{"compound": "H2S on the clean rutile GeO2(110) surface", "system": "coverage 0.93 per nm², reacted: split into SH (on Ge) and H (on O), 1 S-H bond opened", "method": "RPBE-D3//r2SCAN+rVV10", "remark": "not checked against measurements; depends on the slab's thickness", "reactive chemisorption energy, gas-phase reference (negative = exothermic) [eV]": -1.28}